formula  system  functional  remark  peak cross-section of the O K-edge absorption (1st of 3 peaks) [Mb]  peak cross-section of the O K-edge absorption (2nd of 3 peaks) [Mb]  peak cross-section of the O K-edge absorption (3rd of 3 peaks) [Mb]
InGaZnO₄ (amorphous)  O atom (neighbours Ga at 1.85 Å (which has 4 O), Ga at 1.95 Å (5 O), Ga at 2.14 Å (6 O), In at 2.17 Å (6 O)), defect-free, quenched sample 5, 1 eV broadening, energy scale calibrated to ZnO's measured peak  r2SCAN with a full core hole  not checked against measurements; a learned potential made the glass  1.22  0.99  0.76